Crystal; Space group; Method; 248 nm k value of the film; Film refractive index at 248 nm
spinel cadmium manganite; -; r²SCAN with the gap of HSE06, with independent particles; 0.46; 2.61
Mn₂CrSbO₆; P2₁/c; r²SCAN with the gap of HSE06, with independent particles; 0.35; 2.49
CaMn₃Al₉; C2/m; r²SCAN, with independent particles; 2.91; 1.56
Cu3MgFe2O8; R-3m; r²SCAN+U, with independent particles; 1.01; 1.66
Na3CuFe2O6; C2/m; r²SCAN+U with the gap of HSE06, with independent particles; 0.67; 2.02
CaCrO₃; Pnma; r²SCAN with the gap of HSE06, with independent particles; 0.94; 2.63
Li2BaPb3; P6/mmm; r²SCAN, with independent particles; 2.29; 1.23
Sr₂ZnIrO₆; I4/m; r²SCAN with the gap of HSE06, with independent particles; 0.43; 1.78
Pb3CrO6; P21/m; r²SCAN+U with the gap of HSE06, with independent particles; 0.89; 2.51
ZrCu4Ag; F-43m; r²SCAN, with independent particles; 2.18; 1.98
Ba₃ZnO₄; R3̄c; r²SCAN with the gap of HSE06, with independent particles; 0.21; 2.34
LaMgBi₂; P4/nmm; r²SCAN+rVV10, with independent particles; 2.68; 1.38
Bi₆VO₁₂; R3̄; r²SCAN, with independent particles; 1.26; 2.59
YScSi; I4/mmm; r²SCAN, with independent particles; 1.81; 2.19
YAuSi; P63/mmc; r²SCAN, with independent particles; 2.16; 2.29
Rb17Fe5O16; Cm; r²SCAN+U with the gap of HSE06, with independent particles; 0.58; 2.25